Calculated properties

Calculations on a short-circuited TiN(111)/Al0.67Sc0.33N(0001)/TiN(111) capacitor with a wurtzite film and Ti-terminated electrodes (8 cation planes thick, ordered alloy with zigzag chains of the rarer cation, rock-salt TiN strained to fit the film, abrupt single-domain model, with Pt in place of the metal of the electrode's first plane at its top interface, polarized toward the top interface, planes counted from the interface that the polarization points away from) with r²SCAN+rVV10 (remark: not checked against measurements; the electrode is strained by up to 5.6%; an electrode reconstructed) yield a mean QTAIM charge of the cations in cation plane 7 of 2.23 e and a mean QTAIM charge of the cations in cation plane 8 of 2.17 e.